Computed values

Compound; Space group; Theory; Near-Fermi-level density of states (DOS, window half-width ≈ 0.2 eV) [states/eV per atom]
W₄GaAlC₂; No. 187; LDA; 0.555